Computed values

Crystal & Symmetry & Case & Theory & Remark & Eigenvalue of the ¹³⁹La hyperfine interaction tensor with the smallest absolute value [MHz] & Principal ¹³⁹La hyperfine coupling of second-largest magnitude [MHz] & Largest-magnitude principal value of the ¹³⁹La hyperfine tensor [MHz] \\
\hline
hexagonal La2O3 & P-3m1 & Sb on La's site, charge +1, spin 1/2, about C3v symmetry, nucleus: La with 7 O at 2.34 to 2.66 Å, 3.65 Å from the atom with the most spin, mean of 3 alike & HSE06 hybrid DFT & this charge is never the stable one; the isotropic part lacks core polarization & 6.70 & 7.11 & 9.54 \\